First-principles data

formula & symmetry & method & computed band gap E_g [eV] \\
\hline
Ta2W & P-3m1 & r²SCAN & 0.0 \\
KPbHF6 & P1, #1 & HSE06 & 5.2 \\
Fe10O11 & P-1 & HSE06 & 1.4 \\
potassium tetrachloroferrate(III) & Pnna, #52 & HSE06 & 3.8 \\